Calculated properties

| Crystal | Space group | Case | Functional | Result |
|---|---|---|---|---|
| Cs₃PS₃ | #160 | uniaxially strained by +1.5% along [11̄00] | DFT-r2SCAN | energy relative to the unstrained cell 0.334 meV/atom; uniaxial stress, positive in tension 0.198 GPa |
| β-BeO | - | +4.5% [100] uniaxial strain, lateral dimensions fixed | DFT-r2SCAN | energy relative to the unstrained cell 15.26 meV/atom; uniaxial stress, positive in tension 14.92 GPa |
| AlB₃P₄ | #8 | ε_biax = -0.8% in the (010) plane | GFN1-xTB (tight binding) | energy relative to the unstrained cell 1.671 meV/atom; mean in-plane stress, positive in tension -2.370 GPa |
| Al₅N₂P₃ | #160 | -2.4% [112̄0] uniaxial strain, lateral dimensions fixed | PET-OMAD-S (machine-learned potential) | energy relative to the unstrained cell 4.613 meV/atom; uniaxial stress, positive in tension -3.926 GPa |